CdS (cadmium sulfide) [P6₃mc, no. 186], uniaxially strained by +1.5% along [0001], zero transverse strain | DFT (PBEsol) | strain energy per atom 1.435 meV/atom | uniaxial normal stress (compression negative) 1.449 GPa
Pd₂GeSi [P2₁/m, no. 11] | DFT (r2SCAN) | density of states within about 0.2 eV of the Fermi energy 0.277 states/eV per atom
LaSbO3 [P21/m] | MACE-MPA-0 (machine-learned potential) | lowest Γ-point phonon frequency excluding acoustic modes (imaginary reported as negative) -81.21 cm-1
PVO₄ [Cmmm, no. 65], -1.2% biaxial strain parallel to (001) | DFT (PBEsol) | longest O–X distance (X = first-shell neighbor) 1.757 Å | out-of-plane strain normal to (001) 0.901 %